Calculated properties

NiRh2Sb3Te3 [P212121]
functional: r2SCAN meta-GGA
cell volume per atom: 22 Å³ per atom